B2 ScAl by MS2 => bulk modulus 81 GPa
LiZnP (F-43m) by PBE => bulk modulus 64 GPa
InNa₂AgO₂ (I4mm) by PBEsol => bulk modulus 40 GPa
In₂BAs₃ (P3m1) by SevenNet-0 (machine-learned potential) => bulk modulus 56 GPa
LaCoMnSi₂ (I4̄m2) by SevenNet-0 (machine-learned potential) => bulk modulus 102 GPa
ordered Al₀.₅In₀.₅GaO₃ (P3̄m1) by PBEsol => bulk modulus 198 GPa
CuAu-I Ga₀.₅Al₀.₅As by RPBE => bulk modulus 60 GPa
NbW₃ (P2/m) by SevenNet-0 (machine-learned potential) => bulk modulus 280 GPa
Cr3P (I-42m) by PET-OMat-S (machine-learned potential) => bulk modulus 222 GPa
beta-HgS (F4̄3m), cell parameters taken from CdS by optB88-vdW => bulk modulus 63 GPa [measured: unstrained HgS (phase not stated): bulk modulus = 68.6 GPa]
W (Im3̄m) by EAM (force field) => bulk modulus 308 GPa [measured: bulk modulus = 323 GPa (298 K)]
ordered Ge₀.₅Sn₀.₅ (Fm3̄m) by PBEsol => bulk modulus 66 GPa
ReNb (Pm-3m), at 4 GPa by PBE => bulk modulus 286 GPa
Ca₄As₂S (P3m1) by SevenNet-0 (machine-learned potential) => bulk modulus 30 GPa
SnPb (Fm3̄m) by LAK => bulk modulus 32 GPa
Zr4Ni4GeSi3 (Pm) by MACE-MPA-0 (machine-learned potential) => bulk modulus 154 GPa